formula & symmetry & system & theory & remark & result & observed \\
\hline
trigonal LaYAl$_{2}$O$_{6}$ & P$\bar{3}$m1 & - & DFT (PBE) & - & computed minimum vertical band gap 3.648 eV & - \\
orthorhombic thallium(I) bromide & - & - & HSE06@PBE & - & computed electronic band gap 2.7 eV & TlBr (CsCl type, Pm-3m): band gap 2.68 eV (indirect) \\
FeSe & P63/mmc & -0.75% uniaxial strain along [1-100] & DFT (LDA) & - & density of states N(E) averaged over approximately E$_{F}$ ± 0.2 eV 1.114 states/eV per atom; mean carrier speed at the Fermi energy 2.667 10⁵ m/s; DOS spin polarization near E$_{F}$ -26.18 %; highest spin moment of any atom 1.533 μ_B & - \\
Zr2SSe2Te & Cm & - & DFT (LDA) & doubtful & density of states N(E) averaged over approximately E$_{F}$ ± 0.2 eV 0.138 states/eV per atom & - \\
cubic Li$_{5}$PO & F$\bar{4}$3m & - & DFT (PBEsol) & - & average electron effective mass 0.15 m_0 & - \\
hexagonal Na$_{5}$Ni$_{9}$As$_{7}$ & P$\bar{6}$ & - & DFT (PBE) & - & volume 15 Å³ per atom & - \\
trigonal In$_{2}$B$_{5}$AlN$_{8}$ & P3m1 & (0001)-plane biaxial strain: +2% & DFT (PBE) & - & density of states N(E) averaged over approximately E$_{F}$ ± 0.4 eV 0.042 states/eV per atom; E$_{strained}$ − E$_{unstrained}$ 8.634 meV per atom; mean biaxial stress (tension positive) 8.147 GPa & - \\
tetragonal LaMn$_{2}$Si$_{2}$ & I4/mmm & uniaxially strained by +1.5% along [110] & DFT (PBE) & - & average lateral strain -0.390 % & - \\
rhombohedral Ag$_{2}$TaNbO$_{6}$ & R3 & (0001) in-plane biaxial strain of +4.5%, no out-of-plane cell relaxation & MACE-MPA-0 (machine-learned potential) & - & E$_{strained}$ − E$_{unstrained}$ 35.97 meV per atom; mean biaxial stress (tension positive) 8.025 GPa & - \\
monoclinic bismuth monoselenide & P2$_{1}$/c & - & MACE-MPA-0 (machine-learned potential) & doubtful: it includes the strain energy of another functional's geometry & total-energy difference E − E_P$\bar{3}$m1 125.8 meV per atom & - \\
orthorhombic BaPbZr$_{2}$O$_{6}$ & Pmm2 & uniaxially strained by -1.6% along [001] & DFT (PBEsol) & doubtful & hole eff. mass (directional harmonic avg.) 1.629 m_0 & - \\
trigonal magnesium germanium nitride & P3m1 & (0001)-plane biaxial strain: +3% & PET-OMAD-S (machine-learned potential) & - & lowest optical phonon frequency at Γ (imaginary shown as negative) 169.0 1/cm & - \\
rhombohedral Fe$_{2}$Ni$_{5}$ & R$\bar{3}$m & - & DFT (PBEsol) & - & volume 11 Å³ per atom & - \\
monoclinic CuMn$_{2}$AsSe$_{4}$ & Cm & - & mBJ & - & highest spin moment of any atom 4.177 μ_B & - \\
4H-silicon carbide & - & uniaxially strained by +1% along [11$\bar{2}$0] & GFN1-xTB (tight binding) & - & lowest optical phonon frequency at Γ (imaginary shown as negative) 168.2 1/cm & - \\
tetragonal BiTaSe$_{4}$ & I4$_{1}$/a & - & DFT (LDA) & doubtful: it includes the strain energy of another functional's geometry & total-energy difference E − E_Cmmm 11.83 meV per atom & - \\
diamond-cubic germanium & - & - & PBEsol+D3(BJ) & - & bulk modulus B$_{0}$ 72 GPa & bulk modulus 77.2 GPa (isothermal) \\
YGa3Al4N8 & Pm & - & HSE06@PBE & - & computed minimum vertical band gap 3.873 eV & - \\
hexagonal Sb$_{3}$NTe$_{3}$ & P$\bar{6}$2m & - & DFT (r2SCAN) & doubtful: it includes the strain energy of another functional's geometry & heat of formation 0.2 eV/atom & - \\
trigonal Zr$_{6}$CO & P312 & - & MACE-MPA-0 (machine-learned potential) & - & heat of formation -0.9 eV/atom & - \\
orthorhombic ScTaB$_{2}$ & Pmn2$_{1}$ & (010)-plane biaxial strain: +0.75% & DFT (LDA) & - & density of states N(E) averaged over approximately E$_{F}$ ± 0.2 eV 0.524 states/eV per atom & - \\
orthorhombic HfZrTi$_{2}$S$_{8}$ & Pmm2 & - & DFT (r2SCAN) & - & computed electronic band gap 0.0 eV & - \\
monoclinic Hf$_{2}$ZrS$_{6}$ & C2/m & (001)-plane biaxial strain: +0.5% & PET-OMAD-S+D3(BJ) (machine-learned potential) & - & E$_{strained}$ − E$_{unstrained}$ 0.445 meV per atom; mean biaxial stress (tension positive) 0.736 GPa & - \\
hexagonal TiCuBi & P6$_{3}$/mmc & - & DFT (r2SCAN) & - & magnetization M 0.4 Bohr magnetons per atom & - \\